According to r2SCAN+D4, GeTeSe [P21/c] has a computed band-gap energy of 1.06 eV.